Calculated properties

formula, symmetry, system, functional, result
TiNb, Fd-3m, no spin, DFT-PBE, formation energy 0.04 eV/atom
CsKAu2, Fm-3m, -, DFT-HSE06, calculated least direct gap 1.78 eV
rubidium thallium oxide RbTlO, No. 12, -, DFT-HSE06, calculated least direct gap 2.59 eV
MnF3, C2/c, -, r2SCAN+rVV10, magnetic moment 1.00 μB/atom
Bi2Mg6PN, No. 225, -, DFT-HSE06, calculated least direct gap 1.03 eV
Ga2MgSiN4, No. 31, -, DFT-PBE, magnetic moment 0.00 μB/atom
barium gold nitride Ba2AuN, No. 164, -, r2SCAN+rVV10, magnetic moment 0.00 μB/atom
BiSbB2O6, No. 4, -, DFT-HSE06, formation energy -1.85 eV/atom
BiTeF, No. 186, -, r2SCAN+D4, calculated band gap of a free layer 2.08 eV
KInTe, P63/mmc, -, DFT-r2SCAN, volume 34.8 Å³/atom
intermetallic Ce2Ir7, No. 166, -, DFT-PBE, formation energy -0.53 eV/atom
intermetallic KHgBi, No. 109, -, DFT (LDA), formation energy -0.26 eV/atom
indium gallium sulfide In3GaS4, No. 187, -, DFT-r2SCAN, energy above competing phases 21 meV/atom
Pd7Pt, Fm-3m, -, DFT-PBE, density 12.70 g/cm³; energy above competing phases -7 meV/atom; cohesive energy 3.96 eV/atom; states at Fermi level 2.32 per eV per atom
rubidium manganese iron antimonide Rb3Mn4Fe2Sb6, No. 12, -, DFT-r2SCAN, largest atomic moment 4.10 μB; magnetisation 0.00 T; size of the spin polarisation at Fermi level 0.0 %; lead of parallel spins over the best other order -209.6 meV per magnetic atom
cesium thallium fluoride Cs3TlF4, No. 139, -, DFT-r2SCAN, volume 23.6 Å³/atom